Compound & System & Functional & Remark & Result \\
\hline
gaseous MoCl5(NiPr2) & name: pentachloro(diisopropylamido)molybdenum & G0W0@ωB97X-D3(BJ)//ωB97X-D3(BJ) & not checked against measurements; spin-contaminated & ionization energy of occupied level 31, counted from the highest, degenerate levels grouped 23.3 eV; ionization energy of occupied level 32, counted from the highest, degenerate levels grouped 24.0 eV; ionization energy of occupied level 33, counted from the highest, degenerate levels grouped 24.2 eV; ionization energy of occupied level 34, counted from the highest, degenerate levels grouped 24.4 eV; ionization energy of occupied level 35, counted from the highest, degenerate levels grouped 24.6 eV; ionization energy of occupied level 36, counted from the highest, degenerate levels grouped 25.0 eV \\
gaseous NiCl2(C2H4) & name: dichloro(ethylene)nickel & G0W0@ωB97X-D3(BJ)//ωB97X-D3(BJ) & not checked against measurements & ionization energy of occupied level 31, counted from the highest, degenerate levels grouped 26.3 eV \\
gaseous Ru(acac)2 & name: bis(acetylacetonato)ruthenium & G0W0@ωB97X-D3(BJ)//ωB97X-D3(BJ) & not checked against measurements & ionization energy of occupied level 31, counted from the highest, degenerate levels grouped 23.8 eV; ionization energy of occupied level 32, counted from the highest, degenerate levels grouped 24.5 eV; ionization energy of occupied level 33, counted from the highest, degenerate levels grouped 31.3 eV \\
gaseous Cu(nacnac)(CO) & name: carbonyl(N,N'-dimethyl-2,4-pentanediiminato)copper & G0W0@ωB97X-D3(BJ)//ωB97X-D3(BJ) & not checked against measurements & ionization energy of occupied level 31, counted from the highest, degenerate levels grouped 35.4 eV \\